DFT results

* magnesium-doped tetragonal Hf0.5Zr0.5O2 (space group P42/nmc) with Mg on 3.12% of its cation sites and compensating vacancies on 1.56% of its O sites, clamped to the polar phase's (001) plane at 0% biaxial strain, in its own lowest orientation, one quasi-random Zr16Hf15MgO63 cell: r2SCAN+rVV10 ECN of Mg 4.5, average length of bonds to Mg 2.061 Å, ECN of Hf 6.4, average length of bonds to Hf 2.128 Å, ECN of Zr 6.5, average length of bonds to Zr 2.148 Å
* polar Pca2₁ phase of ZrO2 with 3.12 cat.% Mg and compensating vacancies on 1.56% of O sites, (001) film at +3% biaxial strain, one quasi-random Zr31MgO63 cell: r2SCAN+rVV10 ECN of Mg 5.0, average length of bonds to Mg 2.080 Å, ECN of Zr 6.3, average length of bonds to Zr 2.152 Å, ECN of O 3.2, average length of bonds to O 2.151 Å
* rock-salt MgO supercell with 2 of its 16 Mg atoms replaced by Be, one quasi-random cell, (001) film at +1% biaxial strain, space group P1: r2SCAN+rVV10 (remark: not checked against measurements) ECoN(Mg) 5.8, largest deviation of Mg from its ideal lattice site 0.13 Å, largest deviation of O from its ideal lattice site 0.21 Å